First-principles data

According to r2SCAN, TaPt (space group P4/mmm) has a density of states within about 0.2 eV of the Fermi energy of 0.500 states/eV per atom and a mean Fermi velocity ⟨v<sub>F</sub>⟩ of 6.928 10⁵ m/s.

At the OFR2 level, the Ag<sub>2</sub>V<sub>2</sub>TiS<sub>6</sub>(110) surface (space group C2/m) (film thickness 9.5 Å) shows a density of states within about 0.2 eV of the Fermi energy of 0.313 states/eV per atom.

According to PBEsol, the ScAl<sub>2</sub>(11-20) surface (space group P6/mmm) (film thickness 6.7 Å) has a density of states within about 0.2 eV of the Fermi energy of 0.706 states/eV per atom.

At the LDA (VWN) level, the LaBi<sub>3</sub>(100) surface (space group I4/mmm) (film thickness 7.1 Å) (remark: doubtful) shows a density of states within about 0.2 eV of the Fermi energy of 0.731 states/eV per atom.

According to vdW-DF-cx, the CaPd<sub>2</sub>GaGe(100) surface (space group P4/nmm) (film thickness 4.2 Å) has a density of states within about 0.2 eV of the Fermi energy of 0.553 states/eV per atom.

According to r2SCAN, the (100) surface of Co3Pt4Ni (space group I4/mmm) (3.8 Å film) has a density of states within about 0.2 eV of the Fermi energy of 0.986 states/eV per atom, an electron spin polarization in an energy window around E<sub>F</sub> of -69.59 % and a largest local spin magnetic moment μ<sub>spin</sub> of 2.299 μ_B.

At the PBEsol level, the Ni<sub>2</sub>Cu(001) surface (space group I4<sub>1</sub>/amd) (film thickness 15.7 Å) shows a density of states within about 0.2 eV of the Fermi energy of 1.256 states/eV per atom and a largest local spin magnetic moment μ<sub>spin</sub> of 0.594 μ_B.

At the optB86b-vdW+U+SOC level, a (10-10) thin film of Y<sub>3</sub>CuAl<sub>5</sub> (thickness: approx. 12 Å, indexing: ordered cell) shows a density of states within about 0.2 eV of the Fermi energy of 0.501 states/eV per atom.

At the PBEsol+SOC level, the (110) surface of MnIr4 (space group I4/m) (8.5 Å film) (remark: not the ground state) shows a density of states within about 0.2 eV of the Fermi energy of 1.197 states/eV per atom, a largest local spin magnetic moment μ<sub>spin</sub> of 2.963 μ_B and a maximum magnitude of the site-projected orbital moment of 0.094 μ_B.

According to HISS, TaPt<sub>8</sub> (space group I4/mmm) has a density of states within about 0.2 eV of the Fermi energy of 0.631 states/eV per atom.

According to r2SCAN, the Nb<sub>2</sub>RhCo(110) surface (space group P4/mmm) (film thickness 5.9 Å) has a density of states within about 0.2 eV of the Fermi energy of 1.174 states/eV per atom.

At the HSE06 level, the ZrTi<sub>6</sub>Sb<sub>6</sub>(10-11) surface (space group P6/mmm) (film thickness 8.6 Å) shows a density of states within about 0.2 eV of the Fermi energy of 0.571 states/eV per atom.

At the r2SCAN level, the Sc<sub>5</sub>MnCu<sub>4</sub>(110) surface (space group P4/mmm) (film thickness 6.7 Å) shows a density of states within about 0.2 eV of the Fermi energy of 0.888 states/eV per atom and a largest local spin magnetic moment μ<sub>spin</sub> of 3.869 μ_B.

According to PBEsol+SOC, ErTlSe<sub>2</sub> (space group R-3m) has a density of states within about 0.2 eV of the Fermi energy of 1.667 states/eV per atom, a largest local spin magnetic moment μ<sub>spin</sub> of 2.504 μ_B and a maximum magnitude of the site-projected orbital moment of 3.152 μ_B.

According to BLYP, a (110) thin film of LaAu<sub>2</sub> (ca. 8 Å thick, outermost gold exchanged for copper) has a density of states within about 0.2 eV of the Fermi energy of 0.822 states/eV per atom.

At the r2SCAN level, the ScHf<sub>4</sub>Zn<sub>5</sub>(110) surface (space group P4/mmm) (film thickness 9.2 Å) shows a density of states within about 0.2 eV of the Fermi energy of 0.798 states/eV per atom.

At the r2SCAN level, the TiRuO<sub>4</sub>(001) surface (space group P2<sub>1</sub>/c) (film thickness 9.7 Å) shows a density of states within about 0.2 eV of the Fermi energy of 0.325 states/eV per atom.

At the HSEsol level, the Hf<sub>4</sub>RuZn<sub>3</sub>(110) surface (space group P4/mmm) (film thickness 11.5 Å) shows a density of states within about 0.2 eV of the Fermi energy of 0.554 states/eV per atom.

At the PBEsol level, the (110) surface of La2RuPd (space group Fm-3m) (10.1 Å film) shows a density of states within about 0.2 eV of the Fermi energy of 0.659 states/eV per atom.

At the r2SCAN level, the TaNbMoMn(110) surface (space group P4mm) (film thickness 13.2 Å) (remark: doubtful: the cells may be in different spin or electronic states, so their differences needn't come from the stated change) shows a density of states within about 0.2 eV of the Fermi energy of 0.794 states/eV per atom.

According to rVV10, a freestanding sheet of HfTiSe<sub>3</sub>Te (space group Pm) (layer number N = 1) has a density of states within about 0.2 eV of the Fermi energy of 0.290 states/eV per atom.

At the r2SCAN+rVV10 level, the Ti<sub>4</sub>Fe(100) surface (space group I4/m) (film thickness 7.1 Å) shows a density of states within about 0.2 eV of the Fermi energy of 1.272 states/eV per atom.

At the optB88-vdW level, the (010) surface of Hf2N (space group Pnnm) (13.6 Å film) shows a density of states within about 0.2 eV of the Fermi energy of 0.660 states/eV per atom.

At the r2SCAN level, the Nb<sub>3</sub>W<sub>2</sub>Mo<sub>2</sub>(10-11) surface (space group R-3m) (film thickness 11.5 Å) shows a density of states within about 0.2 eV of the Fermi energy of 0.813 states/eV per atom.

According to LDA, the (100) surface of W3Al8 (space group C2/m) (4.5 Å film) has a density of states within about 0.2 eV of the Fermi energy of 0.597 states/eV per atom.

At the HSE12s level, Zr<sub>2</sub>Ga (space group P6<sub>3</sub>/mmc) shows a density of states within about 0.2 eV of the Fermi energy of 0.760 states/eV per atom.

According to BEEF-vdW, the (100) surface of TaMoO4 (space group Cmmm) (10.4 Å film) has a density of states within about 0.2 eV of the Fermi energy of 0.471 states/eV per atom.

At the rMS-RPBEl level, the Pd<sub>6</sub>Ge<sub>2</sub>As(10-10) surface (space group P-62m) (film thickness 17.8 Å) shows a density of states within about 0.2 eV of the Fermi energy of 0.241 states/eV per atom.

At the MS-B86bl level, WPt<sub>3</sub> (space group Pmmn) shows a density of states within about 0.2 eV of the Fermi energy of 0.606 states/eV per atom.

At the r2SCAN+SOC level, the (100) surface of SrMgPtGa2 (space group Imm2) (6.5 Å film) shows a density of states within about 0.2 eV of the Fermi energy of 0.557 states/eV per atom.

At the PBEsol level, the (100) surface of TiPtAuCu (space group I-4m2) (5.8 Å film) shows a density of states within about 0.2 eV of the Fermi energy of 1.026 states/eV per atom.

According to r2SCAN, TaW<sub>2</sub>Mo<sub>2</sub> (space group R-3m) has a density of states within about 0.2 eV of the Fermi energy of 0.398 states/eV per atom.